According to GGA-PBEsol, RuNiAl3 (space group #107) (remark: without LO-TO splitting) has a maximum zone-center phonon frequency (no LO-TO splitting) of 426 cm^-1.
According to PBE+D3(BJ), a sheet of rhombohedral BiI3 (space group R-3) (2 layers) has a hole effective mass (harmonic mean over directions) of 2.488 m₀.